DFT results

Task: estimate the hybrid DFT (HSE06) result for trigonal BaSnWO6 (P312, No. 149).
Answer: calculated band gap 3.95 eV

Task: estimate the MS0 result for cubic Sc3SnC (Pm-3m, No. 221).
Answer: calculated band gap 0.00 eV

Task: estimate the DFT (PBEsol) result for tetragonal Li2RaGeSe4 (I-42m, No. 121).
Answer: calculated band gap 1.31 eV

Task: estimate the HSEsol result for AuB (P4/nmm) (on the lattice of IrB).
Answer: calculated band gap 0.00 eV

Q: What does MS-B86bl give for rhombohedral CdCN2 (R-3m, No. 166)?
A: The calculated band gap is 2.53 eV.

Q: What does DFT (r2SCAN) give for In5Ga2P7 (R3m)?
A: The calculated band gap is 0.98 eV.

Q: What does PBE0 give for orthorhombic YAgTeSe (Cmm2, No. 35)?
A: The calculated band gap is 2.08 eV.

Task: estimate the DFT (PBEsol) result for cubic GaN (pressure: 4 GPa).
Answer: calculated band gap 1.86 eV
Measurements on GaN (zincblende, F-43m) at ambient pressure find a band gap of 3.23 eV (298 K).

Task: estimate the HSEsol result for Mg2Cd2STe3 (Cm) (at 0.5 GPa).
Answer: calculated band gap 2.08 eV

Task: estimate the r²SCAN-L result for orthorhombic NbGa (Cmcm, No. 63).
Answer: calculated band gap 0.00 eV

Q: What does hybrid DFT (HSE06) give for BaLaCuS2Se (Cmcm)?
A: The calculated band gap is 2.17 eV.

Task: estimate the HSE06+D3(BJ) result for monoclinic AsTe2 (C2/m, No. 12).
Answer: calculated band gap 0.00 eV